DFT (PBEsol) run on Σ21 (4-21)[11-2] symmetric tilt grain boundary in fluorite NiSi2 (remark: not checked against measurements) finished: work of separation of the interface = 2.03 J/m^2